BaNiTe2O8 [R-3] by DFT (PBEsol) -> net magnetic moment 0.17 μB/atom